Within ωB97X-D3(BJ), gaseous CoO2⁻ (quintet, anion of: cobalt dioxide) is found to have a Co–O distance (center to ligand) of 1.672 Å and an angle O-Co-O of 180 °.